Computed values

Compound  Space group  System  Theory  Result
beta-PbO  Pbcm  Cu on Pb's site  r²SCAN+rVV10, against HSE06's band edges  donor ionisation energy (EC − ED) 2.02 eV; acceptor charge transition level referenced to the VBM 2.13 eV; depth ΔE of the deepest defect level from the closer of Ec and Ev 0.93 eV; photon energy ħω_max at the maximum of the defect emission band 1.29 eV; classical carrier capture barrier ΔEb 0.56 eV
Fe13Ge3  Pm-3m  -  r2SCAN  maximum atomic magnetic moment μ_max 2.88 μ_B; magnetization 2.03 T; absolute value of the spin polarization at EF 48 %; energy by which FM order is favored over the best competing order 100 meV per magnetic atom
orthorhombic Cu₁₆Mo₇O₃₂Te  I222  -  r²SCANh  calculated band gap with SOC 1.45 eV; ρ 4.72 g cm⁻³; signed distance to the hull of all other phases (positive above) 104 meV per atom
orthorhombic GaAlAsP  I2₁2₁2₁  -  HSE06 with spin-orbit coupling where it matters, at 300 K  hole density-of-states effective mass (HSE06) 0.81 m0